Calculated properties

CdInAlO4 in R3m; PBE+D3 (remark: doubtful: the differences between the cells may be largely numerical noise or rounding); mean electron mass 0.21 m_e
Cu7Ni in Cmmm, 8 GPa; DFT-PBE; density of states within about 0.2 eV of the Fermi level 0.366 states/eV per atom
NiCo2Fe in P2/m; DFT (LDA); density of states within about 0.2 eV of the Fermi level 0.897 states/eV per atom; mean Fermi velocity 2.972 10⁵ m/s; spin polarisation near the Fermi level -59.01 %; largest spin moment on one atom 2.486 μB
Ta5P6 in P63/mcm; DFT-PBEsol; density of states within about 0.4 eV of the Fermi level 0.397 states/eV per atom
Ge3C in Pmn2_1; r2SCAN+rVV10; calculated band gap 0.0 eV
AlCu2Pt in Cmmm, at the lattice parameters of NiCu2Al; DFT (LDA); density of states within about 0.2 eV of the Fermi level 0.354 states/eV per atom; mean Fermi velocity 7.030 10⁵ m/s
FeMnB2 in P2_1/m, under biaxial strain of +0.5% in the (001) plane; DFT-PBEsol; longest distance from B to its first shell of neighbours 1.802 Å; strain normal to the (001) plane -0.534 %
SnNi2Hf2 in P4/mbm; DFT (r2SCAN); density of states within about 0.2 eV of the Fermi level 0.385 states/eV per atom
ZrLi2SO6 in R3; DFT (r2SCAN) (remark: doubtful); hole mass (harmonic mean over directions) 2.469 m_e
Al2BiLuO6 in P4/mmm, at the lattice parameters of LaBiAl2O6; rSCAN; calculated band gap 3.1 eV
orthorhombic Sr2Si, under biaxial strain of +0.75% in the (010) plane; DFT-PBE; longest distance from Si to its first shell of neighbours 3.844 Å; strain normal to the (010) plane -0.533 %
HgCuAgI4 in P222; HSEsol; calculated band gap 1.6 eV